First-principles data

GGA-PBEsol run on trigonal Hg2SSe2TeZn2 (P3m1), 1 + 1 superlattice finished: arithmetic mean of the Voigt and Reuss shear moduli = 18.06 GPa, VRH-averaged elastic modulus E = 48.76 GPa, elastic stiffness c11 = 75.36 GPa, elastic stiffness c12 = 42.54 GPa, elastic stiffness c13 = 37.78 GPa, elastic stiffness c33 = 102.2 GPa
DFT-LDA run on hexagonal MoS4V (P-6m2) finished: electronic DOS in a window of about ±0.4 eV centered on the Fermi energy = 0.405 states/eV per atom, largest atomic spin magnetic moment = 0.005 μB
r2SCAN meta-GGA run on orthorhombic B4W (Immm) finished: heat of formation = -0.1 eV/atom
DFT-LDA run on B2S2Te, two-dimensional (2D) nanosheet, two layers, parallel, S over S finished: vacuum work function = 3.8 eV
r2SCAN+rVV10 run on CrPCl, sheet, two layers, turned 180°, P over Cr (remark: doubtful) finished: CBM depth below vacuum = 6.6 eV
r2SCAN+D3(BJ) run on CaCl2, sheet, two layers, parallel, Cl over a deeper Cl finished: E_vac − E_VBM = 8.4 eV
GLLB-SC run on PbTiO3 (Amm2) finished: harmonic mean of the directional hole effective masses = 0.582 m₀
GGA-PBEsol run on orthorhombic Al2InN2Sb (Imm2) finished: electronic DOS in a window of about ±0.4 eV centered on the Fermi energy = 0.179 states/eV per atom